DFT results

According to mBEEF, Pt3CuGe6 (R-3m, rhombohedral) (under uniaxial strain of +2% in the [0001] direction) has a density of states within about 0.2 eV of the Fermi level of 0.339 states/eV per atom.